Computed values

crystal; symmetry; theory; lattice parameter a [Å]; b-axis lattice constant [Å]; cell length c [Å]; density [g/cc]; mean NN distance [Å]
orthorhombic NbRuCoAg; Pmmm, No. 47; PBEsol; 3.578; 3.881; 4.059; 10.63; 2.639